Simulation summary

| Formula | Space group | Case | Theory | Remark | Result |
|---|---|---|---|---|---|
| diamond (C) | - | Si_i, charge state 0, 2 unpaired spins, defect concentration 1e20 cm⁻³ | HSE06 (partly with r2SCAN force constants) + T-matrix and Boltzmann transport | the same calculation in r2SCAN missed its lab check; leaves out scattering by the defect's spin or reorientation; from a small supercell, whose images affect the defect strongly | phonon thermal conductivity at 300 K including only the defect's force-constant perturbation and not its mass 712 W m⁻¹ K⁻¹ |
| 3C-SiC | F-43m | F on C's site, charge +3, no free-carrier scattering, 1e20 defects/cm³ | HSE06 (partly with r2SCAN force constants) + T-matrix and Boltzmann transport | the same calculation in r2SCAN missed its lab check on dopants that give free carriers; rough, as a distortion around the defect is nearly unstable | lattice thermal conductivity at 300 K with defect scattering from the mass difference only 520 W m⁻¹ K⁻¹ |
| zinc-blende BN | - | Mo_B, charge state +1, 2 unpaired electrons, free-carrier scattering neglected | HSE06 (partly with r2SCAN force constants) + T-matrix and Boltzmann transport | the same calculation in r2SCAN missed its lab check on dopants that give free carriers; the defect's scattering is probably a little low; leaves out scattering by the defect's spin or reorientation; from a small supercell, whose images affect the defect strongly | phonon thermal conductivity at 300 K and a defect density of 1 × 10¹⁷ cm⁻³ 899 W m⁻¹ K⁻¹; phonon thermal conductivity at 300 K and a defect density of 1 × 10¹⁸ cm⁻³ 865 W m⁻¹ K⁻¹; kL (300 K, defect conc. 1e19 cm⁻³) 713 W m⁻¹ K⁻¹; phononic thermal conductivity at 300 K with 1 × 10²⁰ defects per cubic centimeter 335 W m⁻¹ K⁻¹; phonon thermal conductivity at 300 K and a defect density of 1 × 10²¹ cm⁻³ 82.6 W m⁻¹ K⁻¹ |
| m-HfO2 | - | N_O, O_3c site, defect charge -1, N_def = 1×10²⁰ cm⁻³, scattering by carriers omitted, directional average | PBEsol (partly with r2SCAN force constants) + T-matrix and Boltzmann transport | the same calculation in r2SCAN missed its lab check on dopants that give free carriers; the defect's scattering is probably a little low; the host's anharmonic force constants fit less well than usual | 300 K lattice thermal conductivity with phonon MFPs boundary-limited to 20 nm 5.23 W m⁻¹ K⁻¹; 300 K lattice thermal conductivity with phonon MFPs boundary-limited to 100 nm 8.23 W m⁻¹ K⁻¹; 300 K lattice thermal conductivity with phonon MFPs boundary-limited to 1000 nm 11.4 W m⁻¹ K⁻¹ |
| zinc-blende InP | F-43m | Sb on In's site, charge +1, 1 unpaired electron, no free-carrier scattering | HSE06 (partly with r2SCAN force constants) + T-matrix and Boltzmann transport | the same calculation in r2SCAN missed its lab check on dopants that give free carriers; the defect's scattering is probably a little low; leaves out scattering by the defect's spin or reorientation; from a small supercell, whose images affect the defect strongly | phonon thermal conductivity at 300 K and a defect density of 1 × 10¹⁷ cm⁻³ 70.1 W m⁻¹ K⁻¹; phonon thermal conductivity at 300 K and a defect density of 1 × 10¹⁸ cm⁻³ 61.3 W m⁻¹ K⁻¹; kL (300 K, defect conc. 1e19 cm⁻³) 41.8 W m⁻¹ K⁻¹; phononic thermal conductivity at 300 K with 1 × 10²⁰ defects per cubic centimeter 22.2 W m⁻¹ K⁻¹; phonon thermal conductivity at 300 K and a defect density of 1 × 10²¹ cm⁻³ 8.02 W m⁻¹ K⁻¹ |
| wurtzite GaN | P6_3mc | Ge_Ga, +1 charge state, 1 × 10²⁰ defects per cm³, excluding scattering by free carriers, isotropic average | HSE06 (partly with r2SCAN force constants) + T-matrix and Boltzmann transport | the same calculation in r2SCAN missed its lab check on dopants that give free carriers | lattice thermal conductivity at 300 K with defect scattering from the mass difference only 238 W m⁻¹ K⁻¹ |
| wurtzite ZnO | - | N_O, -1 charge state, 1 × 10²⁰ defects per cm³, excluding scattering by free carriers, isotropic average | PBEsol (partly with r2SCAN force constants) + T-matrix and Boltzmann transport | the same calculation in r2SCAN missed its lab check on dopants that give free carriers; the defect's scattering is probably a little low | lattice thermal conductivity κL at 300 K including only the force-constant perturbation of the defect 43.9 W m⁻¹ K⁻¹ |
| Ga1 In1 O4 Zn1 | R3m | Be_Zn, ordered structure, neutral charge state, defect concentration 1×10²⁰ cm⁻³ | HSE06 (partly with r2SCAN force constants) + T-matrix and Boltzmann transport | the same calculation in r2SCAN missed its lab check; the real, disordered material conducts heat much less well | κL (⊥ c, 300 K) 25.2 W m⁻¹ K⁻¹; κph(300 K) along c 18.5 W m⁻¹ K⁻¹ |
| diamond cubic Si | - | Mo_i, uncharged | PBEsol (partly with r2SCAN force constants) + T-matrix and Boltzmann transport | the same calculation in r2SCAN missed its lab check; from a small supercell, whose images affect the defect strongly | phonon thermal conductivity at 300 K and a defect density of 1 × 10¹⁷ cm⁻³ 131 W m⁻¹ K⁻¹; phonon thermal conductivity at 300 K and a defect density of 1 × 10¹⁸ cm⁻³ 128 W m⁻¹ K⁻¹; kL (300 K, defect conc. 1e19 cm⁻³) 109 W m⁻¹ K⁻¹; phononic thermal conductivity at 300 K with 1 × 10²⁰ defects per cubic centimeter 59.1 W m⁻¹ K⁻¹ |
| zinc-blende InAs | F-43m | C on As's site, charge -1, no free-carrier scattering, 1e20 defects/cm³ | HSE06 (partly with r2SCAN force constants) + T-matrix and Boltzmann transport | the same calculation in r2SCAN missed its lab check on dopants that give free carriers; the defect's scattering is probably a little low | lattice thermal conductivity κL at 300 K including only the force-constant perturbation of the defect 21.6 W m⁻¹ K⁻¹ |
| zinc-blende GaAs | F-43m | interstitial Fe, neutral, 2 unpaired electrons | PBEsol (partly with r2SCAN force constants) + T-matrix and Boltzmann transport | the same calculation in r2SCAN missed its lab check; leaves out scattering by the defect's spin or reorientation | phonon thermal conductivity at 300 K and a defect density of 1 × 10¹⁷ cm⁻³ 35.9 W m⁻¹ K⁻¹; phonon thermal conductivity at 300 K and a defect density of 1 × 10¹⁸ cm⁻³ 35.5 W m⁻¹ K⁻¹; kL (300 K, defect conc. 1e19 cm⁻³) 32.4 W m⁻¹ K⁻¹; phononic thermal conductivity at 300 K with 1 × 10²⁰ defects per cubic centimeter 21.9 W m⁻¹ K⁻¹; phonon thermal conductivity at 300 K and a defect density of 1 × 10²¹ cm⁻³ 9.90 W m⁻¹ K⁻¹ |
| zinc-blende GeSi | - | Mg_Ge, ordered model, q = -2, without phonon-carrier scattering | PBEsol (partly with r2SCAN force constants) + T-matrix and Boltzmann transport | the same calculation in r2SCAN missed its lab check on dopants that give free carriers; the change in the bonds probably reaches beyond the atoms calculated; the real, disordered material conducts heat much less well | phonon thermal conductivity at 300 K and a defect density of 1 × 10¹⁷ cm⁻³ 108 W m⁻¹ K⁻¹; phonon thermal conductivity at 300 K and a defect density of 1 × 10¹⁸ cm⁻³ 105 W m⁻¹ K⁻¹; kL (300 K, defect conc. 1e19 cm⁻³) 84.7 W m⁻¹ K⁻¹; phononic thermal conductivity at 300 K with 1 × 10²⁰ defects per cubic centimeter 44.4 W m⁻¹ K⁻¹; phonon thermal conductivity at 300 K and a defect density of 1 × 10²¹ cm⁻³ 16.4 W m⁻¹ K⁻¹ |
| monoclinic Ga2O3 | - | Si_Ga, tetrahedrally coordinated Ga site, charge state +1, free-carrier scattering neglected, defect concentration 1 × 10²⁰ cm⁻³, directionally averaged | HSE06 (partly with r2SCAN force constants) + T-matrix and Boltzmann transport | the same calculation in r2SCAN missed its lab check on dopants that give free carriers; the defect's scattering is probably a little low | lattice thermal conductivity κL at 300 K including only the force-constant perturbation of the defect 14.7 W m⁻¹ K⁻¹ |
| monoclinic ZrO2 | P2_1/c | O vacancy, threefold-coordinated O site, +2 charge state, free-carrier scattering neglected, directionally averaged | r2SCAN + T-matrix and Boltzmann transport | this method missed its lab check on dopants that give free carriers; the defect's scattering is probably a little low; the host's anharmonic force constants fit less well than usual; a lower structure may have been missed; this charge state may not be the stable one | phonon thermal conductivity at 300 K and a defect density of 1 × 10¹⁷ cm⁻³ 10.8 W m⁻¹ K⁻¹; phonon thermal conductivity at 300 K and a defect density of 1 × 10¹⁸ cm⁻³ 10.7 W m⁻¹ K⁻¹; kL (300 K, defect conc. 1e19 cm⁻³) 10.5 W m⁻¹ K⁻¹; phononic thermal conductivity at 300 K with 1 × 10²⁰ defects per cubic centimeter 9.04 W m⁻¹ K⁻¹; phonon thermal conductivity at 300 K and a defect density of 1 × 10²¹ cm⁻³ 5.18 W m⁻¹ K⁻¹ |
| ZnTe | F-43m | Cd on Zn's site, neutral, 1e20 defects/cm³ | PBEsol (partly with r2SCAN force constants) + T-matrix and Boltzmann transport | the same calculation in r2SCAN missed its lab check; a lower structure may have been missed; this charge state may not be the stable one | lattice thermal conductivity at 300 K with defect scattering from the mass difference only 19.6 W m⁻¹ K⁻¹; lattice thermal conductivity κL at 300 K including only the force-constant perturbation of the defect 19.6 W m⁻¹ K⁻¹ |
| cubic In2O3 | - | Mo_In, C2 site of the In sublattice, net charge +3, 1x10^20 defects per cm^3, ignoring scattering by free electrons and holes | HSE06 (partly with r2SCAN force constants) + T-matrix and Boltzmann transport | the same calculation in r2SCAN missed its lab check on dopants that give free carriers; the defect's scattering is probably a little low | 300 K lattice thermal conductivity with phonon MFPs boundary-limited to 20 nm 3.16 W m⁻¹ K⁻¹; 300 K lattice thermal conductivity with phonon MFPs boundary-limited to 100 nm 4.93 W m⁻¹ K⁻¹; 300 K lattice thermal conductivity with phonon MFPs boundary-limited to 1000 nm 8.10 W m⁻¹ K⁻¹ |